Simulation summary

Compound  System  Theory  Remark  Result
substrate-free ZrO$_{2}$ film 5 cation layers thick, cut parallel to the ($\bar{1}$11) plane of the monoclinic P21/c crystal  4 HF(ads) per side per cell, cell area 44 Å²  r2SCAN+rVV10  not checked against measurements  effective coordination number (ECoN) of cation layer 1, counted from the surface (average of the two surfaces) 6.9; effective coordination number (ECoN) of cation layer 2, counted from the surface (average of the two surfaces) 6.7; effective coordination number (ECoN) of cation layer 3, counted from the surface (average of the two surfaces) 6.7
a free-standing (111) film of 4 cation layers cut from polar orthorhombic (Pca21) HfO2  polar axis c, with 4 H2O taken up on each face and 1 × (H⁺ taken off on the positive face and H⁺ added on the negative face) per 45 Å² cell  r2SCAN+rVV10  not checked against measurements  effective coordination number (ECoN) of cation layer 1 from the positive polar face 6.8; effective coordination number (ECoN) of cation layer 2 from the positive polar face 6.8; effective coordination number (ECoN) of cation layer 3 from the positive polar face 6.8; effective coordination number (ECoN) of cation layer 4 from the positive polar face 6.7
a free-standing (101) film of 8 cation layers cut from polar orthorhombic (Pca21) Hf0.5Zr0.5O2  polar axis c, Hf and Zr in alternate planes, 1×2 cell, with 3 × (F⁻ added on the positive face and O replaced by F on the negative face) per 74 Å² cell  r2SCAN+rVV10  not checked against measurements  effective coordination number (ECoN) of cation layer 1 from the positive polar face 5.1; effective coordination number (ECoN) of cation layer 2 from the positive polar face 6.6; effective coordination number (ECoN) of cation layer 3 from the positive polar face 6.8; effective coordination number (ECoN) of cation layer 4 from the positive polar face 6.8; effective coordination number (ECoN) of cation layer 5 from the positive polar face 6.7; effective coordination number (ECoN) of cation layer 6 from the positive polar face 6.6